{"formula": "hydroxylated SiO2(101) in the α-cristobalite phase with 4.9 single (Q³) silanol sites per nm²", "case": "reaction C3H9OSi* + H* → C3H10OSi at a full inhibitor layer of (dimethylamino)trimethylsilane (bound by SiMe3(NMe2) + H* → SiC3H9* + C2H7N; 2.5 per nm²), 1.63 nm² cell", "xc": "transition-state theory on ωB97M-V//r2SCAN+rVV10", "remark": "r2SCAN+rVV10 missed its lab check on layers' densities and losses; no saddle was found", "log10 of the site-normalized net reaction rate in s⁻¹ at 150 °C, with competing channels neglected": -43.3, "log10 of the site-normalized net reaction rate in s⁻¹ at 250 °C, with competing channels neglected": -31.5, "log10 of the site-normalized net reaction rate in s⁻¹ at 350 °C, with competing channels neglected": -23.5, "log10 of the site-normalized net reaction rate in s⁻¹ at 450 °C, with competing channels neglected": -17.8}
{"formula": "gaseous W(OH)2⁻", "case": "quartet, anion of: dihydroxotungsten", "xc": "ωB97X-D3(BJ)", "W(center)–O(ligand) distance [Å]": 1.977, "angle between two W–O bonds [°]": 174}
{"formula": "the gas-phase reaction AgCl → Ag + Cl", "xc": "PBE0-D3(BJ)", "DH_298 (bond dissociation enthalpy) [kJ mol⁻¹]": 305.4, "reaction entropy at 298 K and 1 bar [J/(mol K)]": 92}
{"formula": "clean (0001)-oriented α-Al2O3 slab", "case": "ligand transfer O* + NbF5 → O-NbF4* + F*, which hands F to a top Al atom (originally bonded to 3 O), 1.37 nm² cell", "xc": "r2SCAN+rVV10", "atomic charge of the reacting O atom at the transition state from Bader analysis [e]": -1.45, "atomic charge of the reacting Al atom at the transition state from Bader analysis [e]": 2.59, "atomic charge of the reacting Nb atom at the transition state from Bader analysis [e]": 2.99, "atomic charge of the reacting F atom at the transition state from Bader analysis [e]": -0.86}
{"formula": "clean CoSi2(111) surface with Si–Co–Si trilayer termination", "case": "Si atom (in SiH3; bonded to 3 H, and to Co and Si of the surface) of reacted Si2H6 (split into SiH3 (on Co) and SiH3 (on Co and Si)), coverage 0.91 per nm²", "xc": "PBEsol ΔSCF on r2SCAN+rVV10 geometries", "remark": "not checked against measurements; other products may be lower", "vacuum-referenced Si 2p3/2 binding-energy shift (work function of the adsorbate-free surface added) vs. gas-phase Si2H6 (Si bonded to 3 H and Si) [eV]": -1.47}
{"formula": "rearranged form of amorphous InGaZnO4 with OH, after adsorbing 5.2 HF per nm²", "case": "removal of one surface atom as GaF3(g), 1.16 nm² cell", "xc": "rev-vdW-DF2//r2SCAN+rVV10", "remark": "not checked against measurements; a rebuilt layer, which a real surface needn't reach; an upper bound; one patch of a glass that a learned potential made", "minimum removal energy over the sites sampled, any ligands coming from the surface [eV]": 4.00}
{"formula": "Si2ON2", "sg": "Cmc21", "case": "As on O's site", "xc": "HSE06 hybrid DFT", "remark": "a charge may not be stable; the host's gap may be too narrow; not checked against measurements", "charge-state transition level (+3/+2) referenced to the VBM [eV]": 0.55, "charge-state transition level (+3/+2) under the CBM [eV]": 6.05, "charge-state transition level (+2/+1) referenced to the VBM [eV]": 0.77, "charge-state transition level (+2/+1) under the CBM [eV]": 5.82}
{"formula": "the reactant complex of the gas-phase oxidative addition Co(CO)3 + NH3 → CoH(NH2)(CO)3", "case": "doublet", "xc": "PBE0-D3(BJ)//ωB97X-D3(BJ)", "remark": "not checked against measurements", "enthalpy at 298 K with respect to the infinitely separated reactants [kJ mol⁻¹]": -69.1}